MnSc3S6 (space group R3, no. 146), Zr incorporated on the Sc sublattice (Zr_Sc) (site 1 of 3), 1/9 substitution | r2SCAN meta-GGA | lattice constant a 6.387 Å | lattice constant c 17.47 Å | mean distance from the doped site to its 6 nearest neighbours 2.563 Å | change in volume per atom 1.019 %
Co2ZrSi2 (space group I4/mmm), Bi substituting for Zr, 1 in 5 | r2SCAN meta-GGA | lattice constant a 3.767 Å | lattice constant c 9.605 Å | mean distance from the doped site to its 16 nearest neighbours 3.003 Å | change in volume per atom 2.636 %
Al2SrO4 (space group Ama2, no. 40) | HSE06 hybrid DFT | lattice constant a 8.502 Å | lattice constant b 8.848 Å | lattice constant c 5.146 Å
ordered In0.25Ga0.75Sb (space group Pmm2, no. 25), As incorporated on the Sb sublattice (As_Sb) (next to 4 Ga), 1/16 substitution | r2SCAN meta-GGA | lattice constant a 4.383 Å | lattice constant b 8.787 Å | lattice constant c 6.212 Å | mean distance from the doped site to its 4 nearest neighbours 2.525 Å | change in volume per atom -1.398 %
TaAs (space group I41md, no. 109), Be incorporated on the As sublattice (Be_As), 1/18 substitution | r2SCAN meta-GGA | lattice constant a 3.439 Å | lattice constant c 11.64 Å | mean distance from the doped site to its 6 nearest neighbours 2.567 Å | change in volume per atom -0.837 %
ZnCaBaSe3 (space group Cmcm, no. 63), La incorporated on the Ca sublattice (La_Ca), 1/6 substitution | r2SCAN meta-GGA | lattice constant a 4.282 Å | lattice constant b 14.13 Å | lattice constant c 11.19 Å | mean distance from the doped site to its 6 nearest neighbours 3.004 Å | change in volume per atom 1.965 %
Cu3Au-type Pt3Ti, Pb incorporated on the Pt sublattice (Pb_Pt), 1/24 substitution | r2SCAN meta-GGA | lattice constant a 3.945 Å | mean distance from the doped site to its 12 nearest neighbours 2.867 Å | change in volume per atom 1.886 %
AlTlFr2F6 (space group Fm-3m, no. 225) | r2SCAN meta-GGA | lattice constant a 9.134 Å
Zn6CuPtBa2 (space group R-3m, no. 166), Li incorporated on the Zn sublattice (Li_Zn), 1/18 substitution | r2SCAN meta-GGA | lattice constant a 6.622 Å | lattice constant c 17.24 Å | mean distance from the doped site to its 6 nearest neighbours 2.782 Å | change in volume per atom 0.402 %
Al2Co3Ni (space group P4/mmm, no. 123) | DFT (PBEsol) | lattice constant a 2.828 Å | lattice constant c 8.277 Å | density 7.260 g/cm³ | mean distance to the nearest neighbour 2.420 Å | mean distance from Ni to its 8 nearest neighbours 2.393 Å
tetragonal SnTiO3 (space group P4mm) | r2SCAN meta-GGA | lattice constant a 3.812 Å | lattice constant c 4.548 Å | density 5.391 g/cm³ | mean distance to the nearest neighbour 1.954 Å | mean distance from Sn to its 8 nearest neighbours 2.593 Å
ordered WS1.5Te0.5, isolated sheet | HSE06 hybrid DFT | lattice constant a 3.247 Å | lattice constant b 5.584 Å | height between the outermost atoms 3.482 Å